Q: What does HISS give for chalcopyrite copper indium selenide?
A: The calculated largest eigenvalue gap in the neighborhood of the Fermi level is 1.183 eV and the calculated ε(lowest unoccupied) − ε(highest occupied) is 1.183 eV.
In experiments on it, the band gap is 1.02 eV (chalcopyrite, approximate).

Task: estimate the r2SCAN result for Ag2Si4BiAs5 (space group P1).
Answer: alloy formation enthalpy from the Cc parent compounds AgSi₂As₃ and AgSi₂Bi₃ 21.12 meV/atom

Q: What does r2SCAN give for V₄W₃ (space group I4/mmm)?
A: The a-axis lattice constant is 3.070 angstrom and the c lattice constant is 21.30 angstrom.

Q: What does HSE06+D3(BJ) give for a sheet of Mo5S6Se4 (space group Cm) (2 layers)?
A: The calculated bandgap energy is 1.66 eV.

Q: What does HSE12s give for Sr₃Ag₃Zn₇Ga (space group P1) (close pair) (remark: doubtful: it includes the strain energy of another functional's geometry)?
A: The E_int of the pair (< 0 for attraction) is 0.029 eV.

Task: estimate the PBEsol result for EuCo2P2 (space group I4/mmm).
Answer: magnetic moment 1.58 μB per atom

Q: What does PBEsol give for YZrPSe (space group R3m)?
A: The formation energy from the elements is -1.62 eV/atom.

Task: estimate the r²SCAN+rVV10 result for a P substitutional on S (site 3 of 5) in MgPb₂Sn₂S₅ (space group R3m) (1 in 15).
Answer: calculated ε(lowest unoccupied) − ε(highest occupied) 0.000 eV

Task: estimate the r2SCAN result for Hf₅ZrB₃N₂ (space group P1).
Answer: mean Hf–neighbor distance (5 nearest neighbors) 2.335 angstrom

Q: What does LDA give for Sn substituting for Si (site 5 of 5) in CaSi2O5 (space group P-1) (1 in 8) (remark: doubtful: it includes the strain energy of another functional's geometry)?
A: The energy of substitution is 5.47 eV.

Q: What does MACE-MPA-0 (machine-learned potential) give for Y3NiIn2Ga3 (space group P-62m)?
A: The bulk elastic modulus is 69 GPa.

Task: estimate the r2SCAN result for Y4AsPSe2 (space group P2/m).
Answer: a-axis lattice constant 7.032 angstrom, cell length b 4.057 angstrom and c lattice constant 7.104 angstrom

Q: What does r2SCAN give for a neutral vacancy on the Zn sublattice (site 1 of 4) in Mg₄Zn₄S₅Se₃ (space group P3m1) (48-atom cell)?
A: The total spin magnetic moment of the cell is 1.996 μB and the largest local spin magnetic moment μ_spin is 0.306 μB.

Task: estimate the r²SCAN+rVV10 result for SnPb₆GeSe₈ (space group Cm).
Answer: m_h* (harmonic average over directions) 0.516 m_e, polycrystalline shear modulus in the Voigt-Reuss-Hill approximation 12.50 GPa, E_VRH 32.05 GPa, alloy formation enthalpy from the C2/m parent compounds Pb₃GeSe₄ and SnPb₃Se₄ 0.350 meV/atom and ν_VRH 0.282

Task: estimate the LDA result for a Zr substitutional on Mg in AlB2-type magnesium diboride (space group P6/mmm) (6.25% Zr).
Answer: N(E) within ~0.4 eV of E_F 0.209 states/eV per atom

Task: estimate the r²SCAN+D3(BJ) result for a Ti₂Pd₂GaBi(1 1 0) slab (space group I4̄2d) (6.5 Å film).
Answer: surface formation energy 1.86 J/m2

Task: estimate the WC result for NbW₃Rh₄Ni₈ (space group I4/mmm) (remark: doubtful: it includes the strain energy of another functional's geometry).
Answer: formation energy from the elements -0.12 eV/atom

Task: estimate the PBEsol result for a MgGaAs(1 0 0) slab (space group C2) (11.1 Å film).
Answer: surface formation energy 0.54 J/m2

Q: What does PBEsol give for a P substitutional on As in Cs₂SrCdAs₂ (space group P4̄m2) (1 in 16)?
A: The energy of substitution is 0.21 eV.

Q: What does r2SCAN give for a neutral vacancy on the As sublattice (site 3 of 3) in Ga₆AlAs₇ (space group R3) (42-atom cell) (remark: doubtful)?
A: The total spin magnetic moment of the cell is 0.500 μB and the largest local spin magnetic moment μ_spin is 0.071 μB.

Task: estimate the PBEsol result for Hf₄Sn₄Ge₈SO₃₁ (space group Cm).
Answer: calculated largest eigenvalue gap in the neighborhood of the Fermi level 1.089 eV and calculated ε(lowest unoccupied) − ε(highest occupied) 1.089 eV

Task: estimate the PBEsol result for SiGeO₄ (space group Cmmm).
Answer: a-axis lattice constant 6.062 angstrom, cell length b 6.129 angstrom, c lattice constant 2.785 angstrom, mass density 5.286 g/cm3, mean NN distance 1.809 angstrom and closest atom–atom distance 1.799 angstrom

Q: What does r2SCAN give for a neutral Hf self-interstitial in HfNi₂Si₃ (space group C2/m) (48-atom cell)?
A: The maximum change in position of a host atom is 0.389 angstrom.

Task: estimate the SOGGA result for a (110) surface slab of Ga₂PAs (about 10 Å thick, with Sb for the outermost As).
Answer: calculated bandgap energy 0.58 eV